DFT results

compound	space group	system	method	surface energy σ [J/m^2]
CoSn2	I4/mcm	(211) surface	DFT-r2SCAN	0.78